crystal & symmetry & case & functional & remark & result \\
\hline
Pt2Pd2GeSi3 & Pm & Ga substituting for Si (site 2 of 3), 8.33% Ga & r2SCAN+rVV10 & - & electronic density of states near the Fermi level (within about 0.4 eV) 0.245 states/eV per atom \\
Ti3CN2 & P-3m1 & neutral vacancy on the C sublattice, 48-atom cell, chemical potentials of the pure elements & r2SCAN+rVV10 & doubtful: it includes the strain energy of another functional's geometry & formation energy 1.47 eV \\